* (10-11)-oriented BaCa2P2 surface in P-3m1, 14.5 Å film: HSE06 hybrid DFT computed energy band gap 2.16 eV